Computed values

We ran r²SCAN on hafnium germanate in P2/c and found that its theoretical min. direct gap is 4.87 eV.